[MACE-MPA-0 (machine-learned potential)] Ba2ZrGeO6 (Amm2), on the lattice of Pb2ZrGeO6: shear modulus (Hill average) = 47.06 GPa, Young's modulus (Hill average) = 120.3 GPa, Poisson's ratio (Hill average) = 0.278, longitudinal speed of sound in a polycrystal = 5.008 km/s, transverse speed of sound in a polycrystal = 2.779 km/s, elastic Debye temperature = 377.4 K
[DFT-PBE] trigonal SnSi2Ge3 (P3m1): elastic Debye temperature = 353.4 K